Simulation summary

orthorhombic Ti$_{3}$Ga$_{5}$ intermetallic in Pmmm by GGA-PBEsol -> electronic DOS in a window of about ±0.2 eV centered on the Fermi energy 0.531 states/eV per atom
SnO in Pca21 by HSE -> strong-absorption onset (α = 10 μm⁻¹) 3.319 eV, spectral reflectance at 589 nm 20.68 %, index of refraction n for 589 nm light 2.668, extinction coefficient k at 589 nm 0.000, index of refraction n for 193 nm light 1.588, extinction coefficient k at 193 nm 1.398; vs observed: SnO (P4/nmm): refractive index = 2.78 (at 589 nm)